Task: estimate the PET-OMat-S (machine-learned potential) result for Sn3SSe2 (space group I4/mmm).
Answer: E_f -0.43 eV per atom

Task: estimate the PET-OMat-S (machine-learned potential) result for YAlN2 (space group P3m1).
Answer: wavenumber of the lowest-lying optical phonon at the Brillouin zone centre (negative if imaginary) 171.4 cm⁻¹

Task: estimate the MACE-MPA-0 (machine-learned potential) result for a sheet of MoTe2 (+1.5% biaxial strain in its plane).
Answer: elastic strain energy 4.484 meV per atom and average in-plane stress σ_2D (+ tensile, − compressive) 1.236 N/m

Q: What does SevenNet-0 (machine-learned potential) give for CsSb2Se6 (space group Fd-3m)?
A: The compression modulus is 37 GPa.

Q: What does DFT-LDA give for SnGe5Si2 (space group R3m) (+0.75% biaxial strain in the (0001) plane)?
A: The electronic density of states near the Fermi level (within about 0.2 eV) is 0.031 states/eV per atom, the elastic strain energy is 1.239 meV per atom and the mean in-plane stress σ_∥ (positive = tensile) is 1.222 GPa.

Task: estimate the PET-OMat-S (machine-learned potential) result for GaAlNP (space group P3m1).
Answer: Voigt–Reuss–Hill shear modulus 61.07 GPa, VRH Young's modulus 154.8 GPa, C11 193.1 GPa, C12 66.23 GPa, C13 63.18 GPa and C33 231.2 GPa

Task: estimate the PET-OMat-S (machine-learned potential) result for MoRu3 (space group P-6m2) (-1.5% uniaxial strain along [11-20]).
Answer: average volume per atom 14.2 Å^3/atom

Q: What does DFT-LDA give for ScVZn2 (space group P4/mmm) (spins alternating (001) planes)?
A: The magnetic moment per atom is 0.00 μ_B/atom.